Simulation summary

Al vacancy near the interface of a SiO2 layer on the polar faces of Al0.25Ga0.75N, d = 3.1 Å from interface 1 on the Al0.25Ga0.75N side, metal-polar Al0.25Ga0.75N (0001) contacting SiO2, 4×N coordination by hybrid DFT (HSE06) (remark: one site in one model; includes a wider rearrangement of the stack; not converged with the cell's size; this method missed its lab check) -> thermodynamic charge transition level ε(-2/-3) referenced to the Al0.25Ga0.75N valence band maximum 2.14 eV, trap level (-2/-3) below EC of Al0.25Ga0.75N 1.58 eV, E(-2/-3) − EV, with EV of amorphous SiO2 3.08 eV, Ec − E(-2/-3), amorphous SiO2 4.39 eV
one Pd atom filling a single Ta vacancy 1.2 Å beneath the Si-terminated (10-12) facet of TaSi2 by r²SCAN+rVV10 on rescaled rev-vdW-DF2 geometries (remark: the same calculation in rev-vdW-DF2 missed its lab check on pure metals) -> ΔE_sub (Pd from Pd(s), Ta to Ta(s)) 0.64 eV, E_seg (vs. equivalent site 4.2 Å deep, negative when this site is preferred) -1.45 eV
triclinic Ge4S3Se in #2, vanadium on the Ge site, ordered alloy, Wyckoff position 2i, coordinated by 3 S at an average distance of 2.44 Å by r²SCAN+rVV10 with HSE06 band edges (remark: less sure for a partly filled d or f shell; a charge may not be stable; this method missed its lab check) -> trap level Et − Ev (+1/0) 0.06 eV, trap depth Ec − Et (+1/0) 1.56 eV
a-In–Ga–Zn–O with cation ratio In:Ga:Zn = 2:1:1, In atom (neighbours O at 2.13, 2.13, 2.21, 2.22, 2.28 and 2.30 Å; nearest metal Zn at 2.87 Å; 4.97 Å from the defect) at an O vacancy with one H 2.0 Å away (charge 0; as H on metal; the missing O was bonded to 1 In, 1 Ga and 1 Zn; the metals nearest to the vacant site are Ga at 1.7 Å, In at 2.3 Å, Zn at 2.6 Å, Zn at 2.9 Å and Ga at 3.4 Å) by DFT (r2SCAN) (remark: a learned potential made the glass; this form is never the stable one in HSE06) -> Ns↑ − Ns↓ in the atom's PAW sphere 0.003 electrons, p contribution to the atom's net spin in its projector augmented-wave (PAW) sphere 0.002 electrons, atomic d spin population ρd within the PAW radius 0.001 electrons
the aqueous cleavage of the Si-O bond of Si(OH)3-OGa(OH)2(H2O) (a cluster model of a silicate of Ga) by H3PO4, 3 further explicit waters, etchant at 1 mol/L, associative path by LC-ωPBE-D3(BJ)/SMD//B3LYP-D4 (remark: this method missed its lab check; the change with temperature is unreliable; the metal has fewer neighbors than in many solids, so may react far more easily than its film; the metal may hold too few waters; forms with a further bridge, which can be much lower, were left out) -> decadic logarithm of the Eyring–Polanyi rate per bond in s⁻¹ at 80 °C with etchant at 1 mol dm⁻³ 3.6, decadic logarithm of the Eyring–Polanyi rate per bond in s⁻¹ at 160 °C with etchant at 1 mol dm⁻³ 3.3
N out-diffusion at the Ru(10-10) surface, 7 N adatoms per cell (10.1 per nm²), the least tightly bound one going from its lowest-energy absorbed state 2.15–4.3 Å deep to the lowest-energy one up to 2.15 Å deep, the rest staying on the surface by RPBE + harmonic transition-state theory on rescaled rev-vdW-DF2 geometries and vibrations (remark: not checked against measurements; the saddle leads to a state with another adatom moved) -> common logarithm of the first-order rate constant (s⁻¹) at 200 °C 2.8, common logarithm of the first-order rate constant (s⁻¹) at 300 °C 4.5, common logarithm of the first-order rate constant (s⁻¹) at 400 °C 5.8
F on O's site in amorphous In-Ga-Zn oxide (In:Ga:Zn = 1:3:6), at an O site originally bonded to Zn at 1.93 Å, Zn at 1.98 Å, Zn at 2.00 Å, Zn at 2.11 Å by hybrid DFT (HSE06) (remark: a learned potential made the glass; not checked against measurements; one site in one model) -> Fermi level, counted upwards from the conduction band minimum, at which the ion takes two electrons and parts into a neutral O vacancy and a distant ion (charge +1) 0.49 eV
bare monoclinic HfO2(-111), reaction N2H4 → NHNH2* + H* (dissociative adsorption), 1.31 nm² supercell by transition-state theory on RPBE//r²SCAN+rVV10 (remark: r2SCAN+rVV10 missed its lab check on barriers; a higher saddle may lie on the way) -> log10 of the rate constant (s⁻¹) for reaction from the adsorbed state at 100 °C 3.7, log10 of the rate constant (s⁻¹) for reaction from the adsorbed state at 200 °C 5.7, log10 of the rate constant (s⁻¹) for reaction from the adsorbed state at 300 °C 7.0, log10 of the rate constant (s⁻¹) for reaction from the adsorbed state at 400 °C 7.9
Ge(100)-(2×1), with one H on each dimer atom, gain peak (mostly the N-C stretch of CH3 bonded to N; the higher in wavenumber of 2 such) in the infrared difference spectrum (after less before, reacting groups only, field normal to the surface, 20 cm-1 line width) of the step Ge-H* + Hf(NEtMe)4 → Ge-Hf(NEtMe)3* + HNEtMe, 1.3 nm² cell by r²SCAN+rVV10 (remark: the product may have lower forms) -> ν̃_harm 1149 cm^-1
CH2CH2I adsorbed on Mo(110) precovered with 10.7 CO per nm², 1.12 nm² cell by rev-vdW-DF2 (remark: this method missed its lab check on clean surfaces; an adsorbed state may be short-lived) -> adsorption energy penalty vs. the clean surface (positive = weaker binding) 1.26 eV
amorphous ternary oxide containing indium and zinc in a mole ratio of 1 to 5, O atom (bonded to 1 In and 3 Zn; 3.12 Å from the defect) at an O vacancy holding one H (charge +1; as H on metal; the missing O was bonded to 2 In and 2 Zn; nearest metals Zn at 2.0 Å, Zn at 2.0 Å, In at 2.2 Å, In at 2.9 Å and Zn at 3.2 Å) by LAK on r²SCAN geometries (remark: such values missed their lab check; a learned potential made the glass) -> nuclear quadrupole coupling constant C_Q of ¹⁷O 1.85 MHz
CHNH2* → CHNH* + H* on θ-CuAl2(101) (Al/Cu-terminated) by optB88-vdW//rev-vdW-DF2 (remark: not checked against measurements) -> reaction energy with each species adsorbed separately -0.20 eV
CHOH adsorbed on the Al/Ru termination of RuAl(110) by RPBE//rev-vdW-DF2 (remark: the same calculation in rev-vdW-DF2 missed its lab check) -> formation energy E_f with respect to gaseous CH4, H2O and H2 1.73 eV
Al2O3/Si(001) interface with a nearby oxygen vacancy, lower Si(001)/Al2O3 interface (no. 2), 0.5 Å into the amorphous Al2O3, site bonded to 1 Al + 1 Si by HISS (remark: one site in one model; one charge is only metastable; includes a wider rearrangement of the stack; not converged with the cell's size; a lower structure may be missing; the same calculation in HSE06 missed its lab check) -> ε(+2/0) − E_VBM, Si -0.05 eV
the reaction Pt(CH3)2(CO)2(g) + 5/2 O2(g) → Pt(s) + 2 CO2(g) + 2 CO(g) + 2 H2(g) + H2O(g) by RPBE//rev-vdW-DF2 (remark: this method missed its lab check, putting depositions too far uphill) -> electronic energy of reaction -8.46 eV, Gibbs free energy change at 200 °C for gaseous reactants and products each at 1 bar -10.72 eV, Gibbs free energy change at 300 °C for gaseous reactants and products each at 1 bar -11.12 eV, Gibbs free energy change at 400 °C for gaseous reactants and products each at 1 bar -11.52 eV
Sb_Bi point defect in suspended monolayer BiOCl by rev-vdW-DF2 (remark: not checked against measurements) -> E_f (q = 0) vs. solid Sb and solid Bi 0.27 eV